First-principles data

PET-OMat-S (machine-learned potential) run on Al₂SSe₂ (space group Immm, #71) (remark: without LO-TO splitting) finished: ω_max(Γ) = 355 cm^-1
rVV10 run on C12H4I4O2S4 (space group P-1) (remark: without LO-TO splitting) finished: ω_max(Γ) = 3143 cm^-1
SevenNet-l3i5 (machine-learned potential) run on V2C (space group P-3m1), on the lattice of Ta2C (remark: without LO-TO splitting) finished: ω_max(Γ) = 519 cm^-1
r2SCAN+D3(BJ) run on C20H20S2 (space group P-1), at 2 GPa (remark: without LO-TO splitting) finished: ω_max(Γ) = 3223 cm^-1
GFN1-xTB (tight binding) run on Mo₃S₄Se₂ (space group Cm, #8) (remark: doubtful: it relaxed to a cell whose proportions differ from the given one's by over 8%; without LO-TO splitting) finished: ω_max(Γ) = 380 cm^-1
PET-OMat-S (machine-learned potential) run on PbSn₄Se₅ (space group I4/m, #87) (remark: without LO-TO splitting) finished: ω_max(Γ) = 124 cm^-1
MACE-MPA-0 (machine-learned potential) run on Pb₃GeO₅ (space group P4̄3m, #215) (remark: without LO-TO splitting) finished: ω_max(Γ) = 690 cm^-1
optB88-vdW run on TlMgBiI₆ (space group P312, #149) (remark: without LO-TO splitting) finished: ω_max(Γ) = 217 cm^-1
r2SCAN run on Sn₄SSe₂Te (space group P4/mmm, #123) (remark: without LO-TO splitting) finished: ω_max(Γ) = 164 cm^-1
PBEsol run on V₂WMo₂ (space group R3̄m, #166) (remark: without LO-TO splitting) finished: ω_max(Γ) = 281 cm^-1
PET-MAD-S 1.6 (machine-learned potential) run on Hg4ZnSeTe4 (space group Cm) (remark: without LO-TO splitting) finished: ω_max(Γ) = 200 cm^-1
SevenNet-0 (machine-learned potential) run on Sc₆LuGaO (space group F4̄3m, #216) (remark: without LO-TO splitting) finished: ω_max(Γ) = 352 cm^-1
PBEsol run on Zr₃Ta₅N₈ (space group Amm2, #38) (remark: without LO-TO splitting) finished: ω_max(Γ) = 671 cm^-1
PET-OMat-S (machine-learned potential) run on Ti5CoSi2 (space group P-4m2) (remark: without LO-TO splitting) finished: ω_max(Γ) = 332 cm^-1
rev-vdW-DF2 run on Mg₂Al₂Se₃Te₂ (space group P3̄m1, #164) (remark: without LO-TO splitting) finished: ω_max(Γ) = 450 cm^-1
PET-OMat-S (machine-learned potential) run on Ti3Ag2Al (space group P4/mmm) (remark: without LO-TO splitting) finished: ω_max(Γ) = 318 cm^-1